r²SCAN+rVV10 gives strontium and titanium co-doped zinc blende GaN, 12.5 at.% Sr and 12.5 at.% Ti on the cation sublattice (σ = 0, single SQS configuration, Ga36Sr6Ti6N48) a cell volume normalised by the number of cation sites of 24.76 Å3.
r²SCAN+rVV10 predicts that a C atom (in CO; bonded to O, and to Si of the surface) of reacted W(CO)6 (split into C5O5W (on Si) and CO (on Si)) on p(2×2) asymmetric-dimer reconstruction of clean Si(100) (coverage 0.85 × 10¹⁴ cm⁻²) (remark: other products may be lower) has a C–O bond length of 1.14 Å, a C–Si bond length to the surface of 1.85 Å and a vertical position with respect to the top non-H surface atom prior to adsorption of 1.0 Å.